Calculated properties

formula; symmetry; functional; magnetic moment [Bohr magnetons per atom]
cubic Au₃Al; Pm3̄m, No. 221; r2SCAN meta-GGA; 0.0
orthorhombic Sn(OH)N; Cmc2₁, No. 36; HSE06+D3; 0.0
hexagonal CsBr₃ (cesium tribromide); P6₃/mmc, No. 194; HSE06+D3; 0.0
monoclinic (NO)(CO₂)(BF₄); P2₁/m, No. 11; r2SCAN+rVV10; 0.0
rhombohedral TcCo₃Si₄; R3, No. 146; r2SCAN meta-GGA; 0.3
tetragonal ordered In₀.₅Ga₀.₅N; I4̄2d, No. 122; r2SCAN+rVV10; 0.0
orthorhombic SbOCl₂; Fddd, No. 70; HSE06+D3; 0.0
Sr2Nb5O9; P4/mmm; r2SCAN meta-GGA; 0.0